[r²SCAN+rVV10] HfTiCo2B6 (space group Amm2), 1 + 1 superlattice: formation enthalpy = -0.72 eV per atom